Simulation summary

According to PET-OMat-S (machine-learned potential), the titanium chromium tantalum carbide TiCr₂TaC₂ (P6₃/mmc, no. 194) has a mean atomic volume of 11.5 Å3/atom.

At the PBEsol level, intermetallic Pd₂Cu₇Sn₃ (P3m1, no. 156) shows a mean atomic volume of 14.4 Å3/atom.